Relaxed structures from a DFT study of Cd on Ga's site at the threading edge (a-type) dislocation in GaN (P63mc)

They can include metastable forms and reference structures, such as a clean host or a free molecule. Learned potentials proposed many of the starting structures, and made any amorphous part.

The defect in the dipole's cell (CdGa339N340, charge -1), relaxed in r2SCAN:
680
Lattice="27.1054 0 -0.0001 1.511 27.6512 -0.0001 0 0 10.3674" pbc="T T T"
Ga 12.822 1.771 -0.001
Ga 26.244 1.756 0
Ga 2.553 1.934 0
Ga 9.428 1.946 0
Ga 4.121 4.733 0.001
Ga 7.867 4.751 0.002
Ga 19.522 7.015 -0.001
Ga 17.974 9.809 0.002
Ga 21.074 9.775 0.002
Ga 14.911 9.946 0.001
Ga 24.165 9.852 0.003
Ga 27.194 10.045 0.002
Ga 11.896 10.13 0.001
Ga 19.519 12.545 0.004
Ga 22.58 12.567 0.004
Ga 16.497 12.695 0.002
Ga 25.588 12.766 0.001
Ga 13.502 12.898 0.001
Ga 1.444 13.056 0
Ga 10.528 13.122 -0.001
Ga 7.514 13.286 -0.001
Ga 21.038 15.259 0.002
Ga 18.054 15.424 0.002
Ga 24.019 15.467 0.002
Ga 15.08 15.666 0.002
Ga 26.98 15.768 0.001
Ga 12.081 15.864 0.002
Ga 2.895 15.973 0.001
Ga 9.051 16.013 0.006
Ga 5.965 16.053 0.006
Ga 19.648 18.095 -0.001
Ga 22.416 18.112 -0.001
Ga 16.736 18.418 0.006
Ga 25.325 18.478 0.006
Ga 13.704 18.607 0.003
Ga 1.268 18.684 0.003
Ga 10.625 18.747 0.005
Ga 4.377 18.796 0.004
Ga 18.853 21.112 0.002
Ga 23.206 21.134 0
Ga 15.582 21.287 -0.001
Ga 12.346 21.445 0.005
Ga 2.647 21.486 0.004
Ga 21.031 23.7 0.004
Ga 17.528 23.897 0.004
Ga 24.542 23.915 0.004
Ga 14.145 24.077 0
Ga 27.946 24.101 0
Ga 4.194 24.249 0.005
Ga 10.81 24.232 0.005
Ga 7.506 24.283 0.001
Ga 15.942 26.662 0.001
Ga 26.137 26.666 0.001
Ga 2.438 26.846 0.001
Ga 12.557 26.842 0
N 17.978 9.817 1.947
N 21.077 9.78 1.946
N 24.169 9.859 1.946
N 14.908 9.954 1.949
N 11.88 10.139 1.946
N 27.209 10.052 1.944
N 3.032 10.368 1.924
N 8.943 10.411 1.925
N 5.987 10.643 1.901
N 19.527 12.561 1.939
N 22.572 12.582 1.938
N 16.506 12.705 1.943
N 25.579 12.774 1.94
N 13.513 12.913 1.946
N 1.431 13.063 1.938
N 10.54 13.118 1.938
N 4.429 13.274 1.929
N 7.526 13.301 1.929
N 21.037 15.293 1.922
N 18.05 15.429 1.934
N 24.02 15.471 1.933
N 15.09 15.683 1.945
N 26.968 15.78 1.942
N 12.096 15.874 1.944
N 2.878 15.984 1.94
N 5.947 16.024 1.941
N 9.079 15.987 1.941
N 19.574 18.108 1.912
N 22.487 18.125 1.911
N 16.699 18.441 1.943
N 25.36 18.497 1.941
N 7.512 18.614 1.867
N 13.695 18.619 1.946
N 1.276 18.692 1.944
N 4.376 18.799 1.948
N 10.632 18.755 1.948
N 18.597 21.157 1.93
N 23.457 21.177 1.929
N 15.514 21.302 1.949
N 26.558 21.344 1.948
N 9.314 21.644 1.872
N 5.696 21.662 1.87
N 19.521 1.536 1.963
N 16.196 1.592 1.965
N 22.853 1.579 1.964
N 26.241 1.735 1.964
N 12.826 1.754 1.964
N 2.555 1.914 1.968
N 9.426 1.929 1.968
N 5.994 2.092 1.974
N 17.883 4.282 1.96
N 21.163 4.268 1.959
N 24.468 4.34 1.96
N 14.591 4.375 1.961
N 0.727 4.496 1.964
N 11.245 4.536 1.964
N 4.166 4.707 1.972
N 7.819 4.726 1.973
N 19.524 7.012 1.954
N 22.732 7.033 1.954
N 16.324 7.076 1.955
N 25.953 7.145 1.955
N 13.123 7.211 1.956
N 2.09 7.357 1.953
N 9.894 7.41 1.954
N 5.211 7.792 1.952
N 6.78 7.803 1.953
N 2.623 21.487 1.952
N 12.37 21.451 1.953
N 21.031 23.642 1.981
N 17.521 23.889 1.969
N 24.549 23.904 1.968
N 14.152 24.071 1.96
N 27.939 24.09 1.96
N 4.161 24.27 1.961
N 7.507 24.274 1.962
N 10.844 24.256 1.962
N 19.353 26.466 1.97
N 22.711 26.465 1.969
N 15.948 26.643 1.965
N 26.132 26.643 1.965
N 2.425 26.833 1.963
N 12.57 26.833 1.964
N 5.827 26.977 1.966
N 9.183 26.977 1.966
Ga 19.917 19.934 2.497
Ga 22.141 19.949 2.496
Ga 17.851 0.676 2.591
Ga 21.191 0.674 2.591
Ga 14.475 0.83 2.592
Ga 24.581 0.827 2.592
Ga 0.88 1.01 2.594
Ga 11.092 1.013 2.594
Ga 4.308 1.172 2.591
Ga 7.68 1.174 2.591
Ga 16.219 3.44 2.592
Ga 19.52 3.382 2.592
Ga 22.829 3.425 2.592
Ga 12.885 3.592 2.593
Ga 26.181 3.569 2.593
Ga 2.481 3.751 2.597
Ga 9.5 3.769 2.597
Ga 5.995 3.966 2.598
Ga 17.909 6.124 2.593
Ga 21.134 6.109 2.593
Ga 14.688 6.218 2.592
Ga 24.372 6.178 2.592
Ga 0.527 6.331 2.592
Ga 11.45 6.377 2.592
Ga 3.817 6.529 2.593
Ga 8.176 6.551 2.594
Ga 19.519 8.85 2.596
Ga 16.402 8.918 2.596
Ga 22.649 8.87 2.596
Ga 25.756 8.98 2.597
Ga 13.325 9.055 2.596
Ga 1.698 9.183 2.598
Ga 10.292 9.244 2.597
Ga 4.61 9.549 2.59
Ga 7.378 9.566 2.59
Ga 17.98 11.649 2.596
Ga 21.057 11.609 2.595
Ga 24.13 11.69 2.596
Ga 14.947 11.799 2.595
Ga 27.15 11.895 2.594
Ga 11.951 11.991 2.594
Ga 3.002 12.189 2.593
Ga 8.974 12.236 2.591
Ga 5.986 12.402 2.591
Ga 19.513 14.378 2.593
Ga 22.574 14.398 2.593
Ga 16.501 14.539 2.594
Ga 25.581 14.605 2.592
Ga 13.528 14.765 2.593
Ga 1.434 14.897 2.593
Ga 10.541 14.951 2.593
Ga 4.434 15.079 2.595
Ga 7.507 15.114 2.587
Ga 21.037 17.09 2.578
Ga 18.058 17.247 2.589
Ga 24.014 17.288 2.589
Ga 15.133 17.531 2.594
Ga 26.935 17.617 2.593
Ga 12.117 17.719 2.59
Ga 2.861 17.813 2.59
Ga 9.057 17.827 2.583
Ga 5.951 17.862 2.582
Ga 16.993 20.263 2.589
Ga 25.071 20.312 2.589
Ga 13.882 20.452 2.588
Ga 28.199 20.517 2.588
Ga 4.274 20.643 2.58
Ga 10.723 20.602 2.579
Cd 7.5 20.668 2.59
Ga 19.162 22.915 2.593
Ga 22.903 22.933 2.592
Ga 15.768 23.122 2.585
Ga 26.311 23.158 2.585
Ga 2.553 23.316 2.582
Ga 12.441 23.283 2.582
Ga 5.833 23.403 2.58
Ga 9.175 23.388 2.58
Ga 21.031 25.547 2.588
Ga 17.602 25.721 2.591
Ga 24.469 25.733 2.591
Ga 14.211 25.901 2.59
Ga 27.879 25.916 2.59
Ga 4.152 26.085 2.592
Ga 7.506 26.109 2.588
Ga 10.85 26.073 2.592
N 17.913 6.128 4.546
N 21.127 6.115 4.546
N 14.712 6.218 4.545
N 24.347 6.183 4.545
N 0.445 6.323 4.541
N 11.536 6.364 4.542
N 3.56 6.489 4.522
N 8.438 6.509 4.523
N 19.516 8.843 4.54
N 16.405 8.906 4.54
N 22.643 8.863 4.539
N 13.343 9.04 4.538
N 25.74 8.968 4.537
N 1.66 9.164 4.533
N 10.334 9.22 4.534
N 4.538 9.534 4.503
N 7.453 9.551 4.503
N 17.97 11.631 4.535
N 21.056 11.595 4.534
N 24.139 11.673 4.534
N 14.941 11.781 4.537
N 27.155 11.879 4.534
N 11.946 11.972 4.537
N 3 12.186 4.524
N 8.98 12.229 4.524
N 5.988 12.365 4.512
N 19.501 14.349 4.524
N 22.587 14.37 4.524
N 16.496 14.525 4.533
N 25.588 14.594 4.531
N 13.522 14.744 4.538
N 1.44 14.885 4.532
N 10.53 14.948 4.535
N 4.446 15.073 4.53
N 7.5 15.095 4.525
N 21.038 17.014 4.494
N 18.086 17.244 4.518
N 23.99 17.286 4.518
N 15.153 17.516 4.539
N 26.917 17.608 4.536
N 12.126 17.705 4.537
N 2.851 17.802 4.534
N 9.051 17.84 4.537
N 5.948 17.877 4.535
N 20.247 19.857 4.546
N 21.815 19.868 4.545
N 17.141 20.25 4.547
N 24.927 20.303 4.545
N 13.919 20.449 4.549
N 28.164 20.518 4.548
N 4.283 20.637 4.545
N 10.713 20.593 4.546
N 2.545 23.334 4.549
N 12.448 23.297 4.55
N 17.848 0.7 4.558
N 21.194 0.7 4.558
N 14.475 0.854 4.557
N 24.581 0.855 4.556
N 0.881 1.036 4.558
N 11.091 1.034 4.559
N 4.311 1.209 4.563
N 7.677 1.209 4.563
N 19.519 3.398 4.553
N 22.827 3.445 4.553
N 16.22 3.456 4.553
N 12.892 3.606 4.554
N 26.173 3.588 4.553
N 2.467 3.767 4.561
N 9.514 3.781 4.562
N 5.995 4.029 4.574
N 19.211 22.94 4.565
N 22.856 22.959 4.564
N 15.79 23.131 4.556
N 26.29 23.172 4.555
N 5.853 23.407 4.55
N 9.153 23.392 4.55
N 21.032 25.58 4.565
N 17.607 25.742 4.559
N 24.464 25.758 4.558
N 14.213 25.923 4.556
N 27.876 25.943 4.556
N 4.162 26.103 4.559
N 7.505 26.139 4.553
N 10.84 26.089 4.559
N 7.502 20.659 4.773
Ga 4.885 7.711 5.087
Ga 7.111 7.727 5.088
Ga 16.19 1.614 5.183
Ga 19.52 1.555 5.182
Ga 22.858 1.604 5.183
Ga 12.822 1.771 5.184
Ga 26.244 1.756 5.184
Ga 2.554 1.934 5.183
Ga 9.427 1.945 5.183
Ga 5.995 2.12 5.181
Ga 17.882 4.294 5.182
Ga 21.162 4.282 5.182
Ga 14.594 4.387 5.18
Ga 24.463 4.355 5.181
Ga 0.709 4.508 5.179
Ga 11.264 4.545 5.178
Ga 4.121 4.733 5.185
Ga 7.867 4.751 5.186
Ga 19.522 7.015 5.183
Ga 22.719 7.037 5.182
Ga 16.335 7.077 5.182
Ga 25.91 7.146 5.18
Ga 13.168 7.21 5.18
Ga 1.945 7.35 5.18
Ga 10.043 7.4 5.181
Ga 17.974 9.809 5.186
Ga 21.074 9.775 5.186
Ga 14.911 9.946 5.185
Ga 24.165 9.852 5.187
Ga 27.194 10.045 5.185
Ga 11.896 10.13 5.185
Ga 3.012 10.372 5.18
Ga 8.968 10.415 5.18
Ga 5.99 10.572 5.168
Ga 19.519 12.546 5.188
Ga 22.58 12.567 5.188
Ga 16.497 12.695 5.186
Ga 25.588 12.766 5.185
Ga 13.502 12.898 5.185
Ga 1.444 13.057 5.183
Ga 10.528 13.122 5.184
Ga 4.451 13.262 5.184
Ga 7.514 13.286 5.181
Ga 21.038 15.259 5.186
Ga 18.054 15.424 5.186
Ga 24.019 15.467 5.186
Ga 15.08 15.666 5.186
Ga 26.98 15.768 5.185
Ga 12.081 15.865 5.185
Ga 2.895 15.975 5.185
Ga 9.048 16.013 5.18
Ga 5.968 16.054 5.179
Ga 19.648 18.095 5.183
Ga 22.416 18.112 5.183
Ga 16.735 18.418 5.19
Ga 25.326 18.478 5.19
Ga 13.702 18.606 5.187
Ga 1.27 18.684 5.187
Ga 4.381 18.798 5.174
Ga 7.507 18.811 5.212
Ga 10.621 18.75 5.175
Ga 18.853 21.112 5.186
Ga 23.207 21.134 5.185
Ga 15.581 21.287 5.184
Ga 26.494 21.333 5.183
Ga 12.344 21.447 5.178
Ga 2.649 21.488 5.178
Ga 9.124 21.545 5.215
Ga 5.884 21.562 5.215
Ga 21.031 23.7 5.189
Ga 17.528 23.897 5.188
Ga 24.543 23.915 5.188
Ga 14.145 24.077 5.182
Ga 27.946 24.101 5.183
Ga 4.193 24.245 5.178
Ga 10.811 24.229 5.178
Ga 7.506 24.278 5.172
Ga 19.346 26.494 5.182
Ga 22.718 26.496 5.182
Ga 15.942 26.662 5.185
Ga 26.137 26.666 5.185
Ga 2.438 26.845 5.185
Ga 12.557 26.841 5.185
Ga 5.835 26.991 5.182
Ga 9.175 26.99 5.182
N 19.521 1.535 7.147
N 16.195 1.591 7.149
N 22.854 1.578 7.148
N 26.245 1.73 7.148
N 12.823 1.75 7.149
N 17.882 4.281 7.143
N 21.163 4.267 7.143
N 24.469 4.338 7.144
N 14.589 4.374 7.145
N 0.727 4.495 7.147
N 11.245 4.536 7.148
N 19.524 7.011 7.138
N 22.732 7.032 7.138
N 16.324 7.076 7.139
N 25.953 7.145 7.139
N 13.122 7.212 7.14
N 2.091 7.358 7.137
N 9.893 7.411 7.138
N 5.211 7.793 7.136
N 6.78 7.804 7.137
N 17.978 9.817 7.131
N 21.077 9.78 7.13
N 24.169 9.859 7.13
N 14.907 9.955 7.132
N 11.879 10.142 7.13
N 27.209 10.053 7.128
N 3.034 10.372 7.109
N 8.943 10.415 7.109
N 5.987 10.646 7.085
N 19.526 12.561 7.123
N 22.573 12.582 7.122
N 16.505 12.706 7.127
N 25.58 12.775 7.124
N 13.511 12.915 7.129
N 1.433 13.065 7.122
N 10.535 13.129 7.123
N 4.435 13.286 7.114
N 7.526 13.309 7.113
N 21.037 15.293 7.106
N 18.049 15.429 7.118
N 24.021 15.471 7.117
N 15.086 15.685 7.13
N 26.971 15.782 7.126
N 12.091 15.878 7.127
N 2.883 15.987 7.124
N 9.061 16.02 7.119
N 5.966 16.057 7.118
N 19.574 18.109 7.096
N 22.487 18.125 7.095
N 16.696 18.441 7.127
N 25.362 18.498 7.125
N 13.69 18.621 7.13
N 1.281 18.695 7.127
N 4.377 18.798 7.118
N 10.629 18.754 7.119
N 18.593 21.156 7.115
N 23.461 21.176 7.114
N 15.501 21.302 7.134
N 26.571 21.343 7.133
N 2.664 21.486 7.131
N 12.33 21.451 7.131
N 14.144 24.066 7.145
N 27.948 24.084 7.144
N 4.187 24.233 7.139
N 10.819 24.22 7.139
N 7.507 24.274 7.134
N 15.945 26.641 7.149
N 26.135 26.64 7.149
N 2.434 26.82 7.148
N 12.562 26.821 7.148
N 5.828 26.971 7.15
N 2.557 1.911 7.151
N 9.425 1.927 7.152
N 5.994 2.089 7.158
N 4.166 4.706 7.156
N 7.819 4.726 7.157
N 7.511 18.798 7.163
N 9.137 21.549 7.173
N 5.875 21.563 7.172
N 21.031 23.642 7.165
N 17.518 23.888 7.152
N 24.552 23.902 7.152
N 19.352 26.465 7.153
N 22.712 26.464 7.153
N 9.182 26.971 7.15
Ga 19.916 19.935 7.68
Ga 22.141 19.95 7.679
Ga 17.851 0.675 7.775
Ga 21.191 0.674 7.775
Ga 14.473 0.828 7.776
Ga 24.583 0.825 7.776
Ga 0.884 1.002 7.778
Ga 11.088 1.005 7.778
Ga 4.307 1.169 7.776
Ga 7.681 1.171 7.775
Ga 16.218 3.439 7.775
Ga 19.52 3.382 7.775
Ga 22.829 3.424 7.775
Ga 12.883 3.589 7.776
Ga 26.183 3.566 7.776
Ga 2.482 3.749 7.781
Ga 9.5 3.768 7.781
Ga 5.995 3.964 7.782
Ga 17.908 6.124 7.777
Ga 21.134 6.109 7.776
Ga 14.687 6.218 7.776
Ga 24.372 6.177 7.776
Ga 0.528 6.331 7.775
Ga 11.45 6.377 7.775
Ga 3.817 6.529 7.776
Ga 8.176 6.551 7.778
Ga 19.519 8.85 7.779
Ga 16.402 8.918 7.78
Ga 22.649 8.87 7.779
Ga 25.757 8.981 7.78
Ga 13.324 9.057 7.78
Ga 1.699 9.185 7.781
Ga 10.291 9.245 7.781
Ga 4.611 9.551 7.774
Ga 7.378 9.568 7.774
Ga 17.979 11.65 7.78
Ga 21.057 11.609 7.779
Ga 24.131 11.691 7.779
Ga 14.945 11.8 7.779
Ga 27.152 11.896 7.777
Ga 11.947 11.996 7.777
Ga 3.006 12.195 7.776
Ga 8.973 12.24 7.776
Ga 5.988 12.405 7.775
Ga 19.512 14.378 7.777
Ga 22.575 14.399 7.777
Ga 16.499 14.54 7.777
Ga 25.583 14.607 7.776
Ga 13.524 14.767 7.777
Ga 1.438 14.899 7.777
Ga 10.53 14.966 7.775
Ga 4.446 15.095 7.776
Ga 7.507 15.12 7.776
Ga 21.037 17.09 7.761
Ga 18.057 17.249 7.773
Ga 24.015 17.289 7.773
Ga 15.13 17.533 7.778
Ga 26.938 17.62 7.777
Ga 12.114 17.72 7.775
Ga 2.863 17.814 7.776
Ga 9.061 17.847 7.774
Ga 5.944 17.882 7.775
Ga 16.986 20.264 7.773
Ga 25.078 20.313 7.773
Ga 13.863 20.455 7.77
Ga 28.218 20.52 7.77
Ga 4.294 20.625 7.772
Ga 10.705 20.584 7.773
Ga 7.504 20.65 7.766
Ga 19.16 22.914 7.777
Ga 22.904 22.932 7.776
Ga 15.764 23.121 7.769
Ga 26.315 23.157 7.769
Ga 2.56 23.311 7.771
Ga 12.434 23.279 7.771
Ga 5.86 23.396 7.773
Ga 9.149 23.382 7.773
Ga 21.031 25.546 7.772
Ga 17.601 25.72 7.775
Ga 24.47 25.732 7.775
Ga 14.208 25.897 7.775
Ga 27.882 25.912 7.775
Ga 4.163 26.064 7.774
Ga 7.506 26.107 7.773
Ga 10.841 26.054 7.774
N 17.848 0.7 9.742
N 21.194 0.7 9.742
N 14.475 0.854 9.74
N 24.581 0.855 9.739
N 0.881 1.036 9.741
N 11.09 1.035 9.741
N 4.31 1.21 9.746
N 7.677 1.21 9.746
N 19.519 3.398 9.736
N 22.827 3.444 9.736
N 16.219 3.456 9.737
N 12.892 3.606 9.737
N 26.173 3.588 9.737
N 2.467 3.768 9.745
N 9.515 3.782 9.745
N 17.913 6.128 9.73
N 21.127 6.115 9.729
N 14.712 6.218 9.729
N 24.347 6.183 9.728
N 0.445 6.323 9.725
N 11.536 6.364 9.726
N 3.56 6.489 9.706
N 8.439 6.509 9.707
N 19.516 8.843 9.723
N 16.405 8.906 9.723
N 22.643 8.863 9.722
N 13.343 9.04 9.722
N 25.74 8.968 9.72
N 1.66 9.164 9.716
N 10.334 9.22 9.717
N 4.538 9.534 9.686
N 7.453 9.551 9.687
N 17.97 11.631 9.718
N 21.056 11.595 9.718
N 24.139 11.673 9.717
N 14.941 11.781 9.721
N 27.155 11.878 9.718
N 11.946 11.972 9.72
N 3 12.186 9.707
N 8.98 12.229 9.708
N 5.989 12.365 9.696
N 19.501 14.349 9.708
N 22.587 14.37 9.707
N 16.496 14.525 9.716
N 25.588 14.594 9.714
N 13.522 14.743 9.721
N 1.44 14.884 9.715
N 10.528 14.948 9.715
N 4.448 15.072 9.709
N 7.5 15.099 9.712
N 21.038 17.013 9.678
N 18.086 17.244 9.702
N 23.989 17.286 9.701
N 15.154 17.516 9.722
N 26.916 17.608 9.719
N 12.129 17.703 9.722
N 2.848 17.8 9.719
N 9.07 17.831 9.707
N 5.929 17.869 9.707
N 20.247 19.857 9.729
N 21.814 19.868 9.728
N 17.142 20.25 9.729
N 24.926 20.303 9.728
N 13.919 20.449 9.729
N 28.163 20.519 9.728
N 4.266 20.622 9.714
N 10.73 20.577 9.716
N 7.502 20.656 9.735
N 19.211 22.94 9.748
N 22.856 22.959 9.747
N 15.79 23.131 9.739
N 26.29 23.172 9.738
N 2.548 23.332 9.735
N 12.445 23.295 9.736
N 5.856 23.428 9.721
N 9.149 23.413 9.722
N 21.032 25.58 9.749
N 17.607 25.742 9.742
N 24.463 25.758 9.742
N 14.213 25.922 9.74
N 27.876 25.943 9.739
N 4.162 26.102 9.738
N 7.505 26.143 9.738
N 10.84 26.088 9.738
N 5.995 4.029 9.758
Ga 4.885 7.711 10.27
Ga 7.11 7.727 10.271
Ga 7.508 18.792 10.35
Ga 5.866 21.57 10.347
Ga 9.142 21.553 10.348
Ga 16.19 1.614 10.366
Ga 19.52 1.555 10.366
Ga 22.858 1.604 10.366
Ga 5.995 2.12 10.364
Ga 17.882 4.294 10.365
Ga 21.162 4.282 10.365
Ga 14.594 4.387 10.364
Ga 24.463 4.355 10.364
Ga 0.709 4.508 10.362
Ga 11.264 4.545 10.362
Ga 22.719 7.037 10.366
Ga 16.335 7.077 10.366
Ga 25.91 7.146 10.364
Ga 13.168 7.21 10.363
Ga 1.945 7.35 10.364
Ga 10.043 7.4 10.364
Ga 3.012 10.372 10.363
Ga 8.968 10.415 10.363
Ga 5.99 10.572 10.352
Ga 4.45 13.262 10.366
Ga 26.493 21.333 10.366
Ga 19.346 26.494 10.366
Ga 22.718 26.496 10.366
Ga 5.833 26.993 10.366
Ga 9.176 26.991 10.366
